| formula | space group | case | functional | remark | result |
|---|---|---|---|---|---|
| Be2Cd3STe4 | Imm2 | at 6 GPa | MACE-MPA-0+D3(BJ) (machine-learned potential) | - | cell volume per atom 24.4 Å^3/atom |
| LaZnGe | Imma | - | MACE-MPA-0 (machine-learned potential) | without LO-TO splitting | highest Γ-point phonon frequency 210 1/cm |